Relaxed structures from a DFT study of these cases:
- the etch step (*Ge)(*Si)SiCl2 + Cl(g) → (*Ge)SiCl3 + *Si• (Cl• breaking the Si-Si back bond; once the site has reacted with 1 Cl2) on Si0.5Ge0.5(100)-(2×1), with one Cl on each dimer atom
- the etch step Cl(g) → Cl (on the site's own Si), with the surface's Ge-Si parted (the first reaction of Cl• near the Si-Si back bond of (*Ge)(*Si)SiCl2; once the site has reacted with 1 Cl2) on Si0.5Ge0.5(100)-(2×1), with one Cl on each dimer atom

They can include metastable forms and reference structures, such as a clean host or a free molecule. Learned potentials proposed many of the starting structures, and made any amorphous part.

A slab (Cl11Ge28H16Si28, net moment 1 μB), relaxed in r2SCAN+rVV10 with the first 32 atoms held:
83
Lattice="11.0667 0 0 0 11.0667 0 0 0 27.5" pbc="T T F"
H 3.596 0.844 6.008
H 9.13 0.837 6.005
H 4.705 1.918 6.013
H 10.255 1.961 6.027
H 0.814 3.578 6.035
H 6.37 3.603 6.013
H 1.926 4.693 6.019
H 7.489 4.716 6.039
H 9.122 6.337 6.039
H 3.593 6.367 6
H 4.722 7.495 6.027
H 10.248 7.492 6.04
H 0.82 9.111 6.042
H 6.348 9.117 6.04
H 1.931 10.231 6.012
H 7.464 10.232 6.009
Ge 2.767 0 6.954
Ge 8.3 0 6.954
Si 0 2.767 6.954
Ge 5.533 2.767 6.954
Ge 2.767 5.533 6.954
Si 8.3 5.533 6.954
Si 0 8.3 6.954
Si 5.533 8.3 6.954
Si 1.383 1.383 8.337
Ge 6.917 1.383 8.337
Si 4.15 4.15 8.337
Ge 9.683 4.15 8.337
Si 1.383 6.917 8.337
Si 6.917 6.917 8.337
Ge 4.15 9.683 8.337
Ge 9.683 9.683 8.337
Si 5.525 0.025 9.718
Si 2.754 2.801 9.672
Si 0.059 5.508 9.689
Ge 5.522 5.534 9.726
Ge 2.756 8.261 9.729
Si 8.265 8.291 9.681
Ge 0.004 0.035 9.754
Ge 8.314 2.747 9.779
Ge 9.67 6.875 10.987
Si 1.406 9.678 11.044
Ge 4.136 1.441 11.079
Si 1.413 4.137 11.092
Si 6.92 4.166 11.075
Ge 6.883 9.677 11.1
Si 9.71 1.407 11.189
Ge 4.129 6.895 11.232
Si 8.279 5.511 12.371
Ge 0 8.294 12.362
Si 2.769 11.026 12.366
Si 0.102 2.75 12.478
Ge 5.555 2.879 12.534
Si 5.524 8.32 12.562
Ge 8.315 11.056 12.551
Ge 2.699 5.471 12.676
Si 6.957 6.89 13.717
Si 1.383 1.23 13.779
Ge 9.784 4.217 13.766
Si 9.734 9.62 13.813
Si 4.101 9.732 13.834
Ge 6.823 1.354 13.941
Ge 1.255 6.956 14.002
Ge 4.123 4.099 14.157
Ge 8.726 7.823 14.996
Si 0.413 10.556 15.03
Si 4.996 0.39 15.14
Ge 3.173 2.03 15.119
Ge 8.286 2.89 15.14
Ge 2.221 8.913 15.094
Si 10.418 6.074 15.153
Cl 7.278 4.733 15.812
Si 4.411 5.149 16.317
Cl 5.228 7.022 16.445
Cl 2.425 5.422 16.717
Cl 8.953 2.158 17.036
Cl 8.218 8.425 17.013
Cl 10.975 10.774 16.993
Cl 2.4 2.052 17.144
Cl 10.458 5.589 17.143
Cl 5.519 10.974 17.056
Cl 2.578 8.788 17.223
Cl 5.05 3.994 17.868
